Q: What does r2SCAN+rVV10 give for the adjacent Nb_W–P_S complex in free-standing monolayer 2H-WS₂ (remark: a lower bound, as the guest's own compounds aren't counted; not checked against measurements)?
A: The formation energy when neutral (W-rich, with Nb from bcc Nb and P from black P) is 0.25 eV and the formation energy when neutral (S-rich, with Nb from bcc Nb and P from black P) is -1.03 eV.

Task: estimate the r2SCAN + Landauer transport result for Mn on the Sc site at the Σ3 (112)[11̄0] symmetric tilt GB in L1_2 Al₃Sc (solute coverage 0.61 atoms/nm²) (remark: this method missed its lab check on pure metals' clean boundaries; what a magnetic solute adds depends strongly on the functional; may not be converged).
Answer: specific resistance of the spin-up channel 3.80 fΩ m² and specific resistance, ↓ spin channel only 3.60 fΩ m²

Task: estimate the PBEsol ΔSCF on r2SCAN+rVV10 geometries result for a surface Hf atom (bonded to 6 O and H; 1.2 Å below the adsorbate-free surface's top heavy atom) beside reacted B2H6 (split into BH2 (on Hf and O) and BH4 (on Hf)) on HfO₂(001) (monoclinic, clean surface) (at a coverage of 0.95/nm²) (remark: its lab check passed, but had no case like this; the surface is metastable, as it has a lower form; other products may be lower; less sure for a transition metal in a compound).
Answer: Hf 4f7/2 binding energy shift relative to the substrate peak 0.22 eV

Q: What does DFT-r2SCAN give for a Ga atom (neighbours O at 1.88, 1.90, 1.97 and 2.01 Å; H at 1.65 Å; nearest metal Ga at 2.94 Å; 1.65 Å from the defect) at an O vacancy holding one H (charge +1; as H on metal; the missing O was bonded to 2 Ga and 1 Zn; nearest metals Zn at 1.7 Å, Ga at 1.8 Å, Ga at 3.1 Å, Ga at 3.3 Å and Ga at 3.3 Å) in a-GaZnO (Ga:Zn = 2:1) (remark: not checked against measurements; a learned potential made the glass; without the cell's charged background, about 0.2 eV higher per unit of positive charge; with the core hole its sign may differ)?
A: The Ga 1s BE shift (initial state only) vs. mean Ga BE of the defect-free film is 0.20 eV and the Ga 1s binding energy shift without final-state effects, relative to the same atom in the absence of the defect is 0.35 eV.

Task: estimate the rev-vdW-DF2 result for Sn in place of one Si atom 2.3 Å below the Mo/Si-terminated tetragonal MoSi2(110) surface.
Answer: height of the tin atom over the uppermost atoms of the pristine surface -2.20 Å, off-centre displacement of the tin atom 0.08 Å, Sn–Mo NN distance 2.66 Å, Sn–Si NN distance 2.67 Å, q_Bader(Sn) 0.20 e and maximum host-atom displacement Δr_max 0.24 Å

Task: estimate the ωB97X-D3(BJ) result for the gas-phase protolysis SiH(N(CH3)2)3 + HI → SiHI(N(CH3)2)2 + HN(CH3)2.
Answer: reacting Si-N bond length in reactant 1 1.72 Å, Mayer bond order of the reacting Si-N bond in the first reactant 1.14, q(Si) (Hirshfeld, reactant 1) 0.41 e, separation between the H and I atoms of the second reactant's reacting bond 1.61 Å and H–I Mayer bond order in the second reactant (reacting bond) 0.99

Task: estimate the rev-vdW-DF2 result for CH₃OH* → CH₃O* + H* on Mo(110) precovered with 2.9 (CH₃)₃CN/nm² (slab cell with a surface area of 1.75 nm²) (remark: this method missed its lab check on clean surfaces' barriers).
Answer: transition-state energy relative to the adsorbed reactant 0.22 eV and reverse barrier referenced to the products adsorbed separately 1.89 eV

Q: What does HSE06 on r2SCAN geometries give for a Ga atom (bonded to 5 O; 2.42 Å from the defect) at two interstitial H from a split H2 (charge 0; as one H on metal and a hydroxyl; the metals nearest to either H are Zn at 1.6 Å, Ga at 2.4 Å, Zn at 2.5 Å, Ga at 2.6 Å and Zn at 2.7 Å) in a-InGaZnO₄ at a low density of 5.53 g/cm³ (remark: such values missed their lab check; a learned potential made the glass)?
A: The ⁷¹Ga NMR quadrupolar coupling parameter C_Q is 19.5 MHz.

Task: estimate the ωB97M-V//r2SCAN+rVV10 result for the ligand transfer F* + B(OCH3)3 → OCH3* + BF(OCH3)2, which hands OCH3 to a top Si atom (originally bonded to 3 O and 1 F) on α-cristobalite SiO2(101) with 4.9 F per nm² (1.63 nm² cell) (remark: r2SCAN+rVV10 missed its lab check on barriers).
Answer: activation energy Ea, referenced to the adsorbed state 0.75 eV, ETS − E_separated reactants 0.33 eV, backward barrier from the adsorbed product state 0.69 eV and overall barrier including desorption (largest rise from any state to a later one) 0.75 eV

Q: What does r2SCAN+rVV10 with HSE06 band edges give for a Rh atom occupying a Bi lattice site in alpha-Bi₂Se₃ (remark: this method missed its lab check)?
A: The only stable charge state q is 0.00 e.

Task: estimate the harmonic transition-state theory on optB88-vdW//rev-vdW-DF2 result for the reaction NiCp(NO)* → Ni(cyclo[CCHCHCHCH])(NO)* + H* on Ni-terminated δ-Ni2Si(100) (axes b < a < c) precovered with 3.8 Cl per nm² (slab cell with a surface area of 1.05 nm²) (remark: the same calculation in rev-vdW-DF2 missed its lab check on clean surfaces' barriers; the layer rearranges into a higher form than its reference, and a lower one may exist; an adsorbate's ring lies on the surface, and has nearly left its metal; no saddle was found on the path; may be too fast, as any rise to the separated fragments isn't counted).
Answer: log10 of the forward rate coefficient in s⁻¹ at 200 °C -1.6, log10 of the forward rate coefficient in s⁻¹ at 300 °C 1.1 and log10 of the forward rate coefficient in s⁻¹ at 400 °C 3.0

Q: What does RPBE give for Ge dangling bond with two Ge and one O back bonds near the Ge(001)/Al₂O₃ interface (0.9 Å into the Ge from interface 1, the upper (001) face of Ge against Al2O3, total charge 0, reaction: Ge• + HF → Ge-F + H) (remark: one path at one site in one model; the released atom ends up bonded, not free; the products have a lower arrangement; a carrier stays in the bands, so the reacting atoms have another charge; not checked against measurements)?
A: The reverse energy barrier is 1.01 eV and the reaction energy is -0.05 eV.

Q: What does r2SCAN+rVV10 on rev-vdW-DF2 geometries give for an ordered monolayer of the thiol C6H6S (R-SH → RS* + ½ H2, R = phenyl) on bare Nb(110) surface (3.72 molecules/nm², 2 per cell) (remark: not checked against measurements)?
A: The Φ_bare is 4.67 eV.

Q: What does LC-ωPBE-D3(BJ)/SMD//B3LYP-D4 give for the aqueous cleavage of the Ge-O bond of Ge(GeH3)2(OH)-OGeH3 (a cluster model of germanium's native oxide) by OH⁻ (3 further explicit waters, etchant at 1 mol/L, associative path) (remark: this method missed its lab check; the change with temperature is unreliable)?
A: The log10 of the pseudo-first-order Eyring rate constant per bond in s⁻¹ at 80 °C and 1 mol/L etchant is 4.5.

Q: What does DFT-r2SCAN give for a Zn atom (bonded to 4 O at 1.89 to 2.10 Å) in amorphous indium gallium zinc oxide with an atomic ratio of In:Ga:Zn = 3:1:1 (non-defective cell, melt-quench realization 5) (remark: such values missed their lab check; a learned potential made the glass; the sign means little, as η is near 1)?
A: The C_Q(⁶⁷Zn) is 30.9 MHz and the quadrupolar asymmetry parameter ηQ is 0.90.

Task: estimate the r2SCAN molecular dynamics result for the recoil ejection of OH from the surface of hydroxylated m-ZrO₂ (001) bearing 7.5 bridge-bonded OH groups per nm² (OH launched as a whole with 7.275 eV along the outward normal, its O having 2 bonds to surface Zr and lying 0.48 Å below the outermost atom, 1.07 nm² surface cell, T = 0 K, single trajectory).
Answer: change in OH height from 0 to 6.06 fs 0.54 Å, change in OH height from 0 to 12.74 fs 1.06 Å, change in OH height from 0 to 20.37 fs 1.58 Å, change in OH height from 0 to 27.59 fs 2.00 Å, change in OH height from 0 to 38.09 fs 2.54 Å and change in OH height from 0 to 49.99 fs 3.05 Å